First-principles data

A nanosheet of Hf3VSe8 (C2/m) (2 layers) was studied in optB88-vdW (remark: doubtful), where its work function equals 5.5 eV.
Within DFT (PBE), the (110) surface of Co (Fm-3m) (6.1 Å film) is found to have a work function of 3.5 eV. Experiment gives Co (fcc, Fm-3m) a work function of 5 eV.